First-principles data

LDA predicts that chalcopyrite CuInTe2(110) (4.3 Å thin film) has an average nearest-neighbor distance of 2.535 angstrom, a slab thickness d between the centres of the outermost atoms of 2.757 angstrom and a shortest interatomic contact of 2.459 angstrom.
PBEsol predicts that OsSbS(001) in P2_1/c, #14 (8.7 Å thin film) has an average nearest-neighbor distance of 2.367 angstrom, a slab thickness d between the centres of the outermost atoms of 6.946 angstrom and a shortest interatomic contact of 2.240 angstrom.
PBE gives orthorhombic RhGe(001) (9.7 Å thin film) an average nearest-neighbor distance of 2.468 angstrom, a slab thickness d between the centres of the outermost atoms of 8.490 angstrom and a shortest interatomic contact of 2.457 angstrom.
PBEsol gives a (11-20) surface slab of TaC (t ≈ 8 Å, outermost Ta atoms replaced with Nb) an average nearest-neighbor distance of 2.139 angstrom, a vertical height h between the lowest and highest atoms of 5.870 angstrom and a nearest-neighbour separation between a substitutional atom and the host film of 2.033 angstrom.
PBEsol gives rock salt TiN(001) in Fm-3m, #225 (10.5 Å thin film) an average nearest-neighbor distance of 2.058 angstrom, a slab thickness d between the centres of the outermost atoms of 8.533 angstrom and a shortest interatomic contact of 1.990 angstrom.
PBEsol predicts that the (11-20) surface of NiCdZnSn in P3m1 (6.3 Å film) has an average nearest-neighbor distance of 2.490 angstrom, a slab thickness d between the centres of the outermost atoms of 4.527 angstrom and a shortest interatomic contact of 2.409 angstrom.
PBE predicts that ordered Ga0.4Al0.6As(11-20) in R3m, #160 (4.1 Å thin film) has an average nearest-neighbor distance of 2.420 angstrom, a slab thickness d between the centres of the outermost atoms of 2.525 angstrom and a shortest interatomic contact of 2.414 angstrom.
PBE gives Ni3Ga4(001) in C2/m, #12 (9.3 Å thin film) an average nearest-neighbor distance of 2.410 angstrom, a slab thickness d between the centres of the outermost atoms of 7.543 angstrom and a shortest interatomic contact of 2.380 angstrom.